DFT results

| Formula | Symmetry | System | Method | CBM depth below vacuum [eV] |
|---|---|---|---|---|
| karrooite (MgTi2O5) | Cmcm | (001) surface, 10.1 Å film | DFT-PBE | 3.90 |